{"compound": "PbTeWO₆", "space_group": "P3, No. 143", "method": "DFT (PBEsol)", "E_form [eV per atom]": -1.64}
{"compound": "VCoGe₂", "space_group": "P4/nmm, No. 129", "method": "r2SCAN meta-GGA", "bulk modulus K [GPa]": 156}
{"compound": "SbAlPAs", "space_group": "R3m, No. 160", "method": "r2SCAN+rVV10", "atomic volume [Å3/atom]": 24.4}
{"compound": "mercurous iodide", "space_group": "I4/mmm, No. 139", "method": "HLE17", "conduction-band effective mass [m0]": 0.25}